Hf2B3C in Imm2, -1% uniaxial strain along [010] by r2SCAN meta-GGA => lattice constant a 3.052 Å, lattice constant b 7.092 Å, lattice constant c 5.273 Å, density 11.68 g/cm³, mean distance to the nearest neighbour 1.980 Å, shortest distance from B to its first shell of neighbours 1.693 Å
SnAg2MgS4 in P-42m by HSE06 hybrid DFT => volume 24.0 Å³/atom
Te2O2SeS in Pm, +2% (001) biaxial strain by SevenNet-l3i5+D3(BJ) (machine-learned potential) (remark: doubtful: it relaxed to a cell whose proportions differ from the given one's by over 8%) => volume 18.1 Å³/atom
T′-lanthanum cuprate in I4/mmm, strained +1.2% in shear between [100] and [001] by DFT (PBEsol) (remark: doubtful) => shear stress 0.570 GPa
AuSr2P in R3m, same cell size and shape as Ba2AuP by r2SCAN meta-GGA => electron effective mass 0.47 m_e
LiLuO2 in I41/amd by r2SCAN meta-GGA => hole mass (harmonic mean over directions) 0.942 m_e
neon in P63/mmc, pressure: 8 GPa by HSE06+D3 => volume 11.8 Å³/atom
Cr2AlNaO8 in C2/m by r2SCAN meta-GGA => computed smallest direct gap 2.264 eV
C9H8BrNTe in P-1 by CAM-B3LYP => computed band gap 4.31 eV
Sn3Au4La in P4/mmm by DFT (PBEsol) => formation energy -0.39 eV/atom
SrIr3In2 in P6/mmm by SevenNet-0 (machine-learned potential) => volume 20.8 Å³/atom
TlScS2O8 in P-3m1 by MS0 (remark: doubtful: it includes the strain energy of another functional's geometry) => formation energy -2.01 eV/atom